According to AM05, rhombohedral ordered Sn0.25Ge0.75 (space group R-3m) (uniaxial strain ∥ [11-20]: +3%) has a DOS near E_F (about ±0.2 eV) of 0.069 states/eV per atom, a ΔE vs. the undeformed cell of 6.243 meV per atom and a uniaxial stress (tension positive) of 2.563 GPa.
At the r²SCAN level, orthorhombic Hf2Nb2CN3 (space group Pmmm) shows an average volume per atom of 11.4 A^3/atom.